Simulation summary

- gas-phase reaction Zr(SiH3)4 → Zr(SiH3)3 + SiH3: a collision-limit estimate on r2SCAN-D4//PBE0-D3(BJ) (remark: not checked against measurements) log10 of the upper limit to the high-pressure-limit rate constant (s⁻¹) at 300 °C -1.5, log10 of the upper limit to the high-pressure-limit rate constant (s⁻¹) at 400 °C 1.4
- gas-phase reaction MgCp(OSiMe3) → MgCp + OSiMe3: a collision-limit estimate on CCSD(T)//PBE0-D3(BJ) (remark: not checked against measurements) log10 of the upper limit to the high-pressure-limit rate constant (s⁻¹) at 200 °C -36.6, log10 of the upper limit to the high-pressure-limit rate constant (s⁻¹) at 300 °C -27.0, log10 of the upper limit to the high-pressure-limit rate constant (s⁻¹) at 400 °C -20.3
- the gas-phase reaction Ge(Me-amd)2 → Ge(Me-amd) + Me-amd, Me-amd: N,N'-dimethylacetamidinato: a collision-limit estimate on PBE0-D3(BJ) (remark: not checked against measurements) log10 of the upper limit to the high-pressure-limit rate constant (s⁻¹) at 400 °C -1.6
- gas-phase reaction GaMe(NMe2)2 → GaMe(NMe2) + NMe2: a collision-limit estimate on PBE0-D3(BJ) (remark: not checked against measurements) log10 of the upper limit to the high-pressure-limit rate constant (s⁻¹) at 200 °C -12.9
- gas-phase reaction AlH2Me → AlHMe + H: a collision-limit estimate on ωB97M-V//PBE0-D3(BJ) (remark: not checked against measurements) log10 of the upper limit to the high-pressure-limit rate constant (s⁻¹) at 200 °C -23.3, log10 of the upper limit to the high-pressure-limit rate constant (s⁻¹) at 300 °C -16.3, log10 of the upper limit to the high-pressure-limit rate constant (s⁻¹) at 400 °C -11.4
- the gas-phase reaction HfPh(OMe)3 → Hf(OMe)3 + Ph: a collision-limit estimate on r2SCAN-D4//PBE0-D3(BJ) (remark: not checked against measurements) log10 of the upper limit to the high-pressure-limit rate constant (s⁻¹) at 200 °C -17.5, log10 of the upper limit to the high-pressure-limit rate constant (s⁻¹) at 300 °C -11.0, log10 of the upper limit to the high-pressure-limit rate constant (s⁻¹) at 400 °C -6.4
- gas-phase reaction ZrCpBr3 → ZrCpBr2 + Br: a collision-limit estimate on PBE0-D3(BJ) (remark: not checked against measurements) log10 of the upper limit to the high-pressure-limit rate constant (s⁻¹) at 200 °C -25.9, log10 of the upper limit to the high-pressure-limit rate constant (s⁻¹) at 300 °C -18.4, log10 of the upper limit to the high-pressure-limit rate constant (s⁻¹) at 400 °C -13.2